aluminium nitride (AlN), substitutional boron impurity at the aluminum site / DFT-r2SCAN / off-center displacement of B (charge state +1) 0.53 Å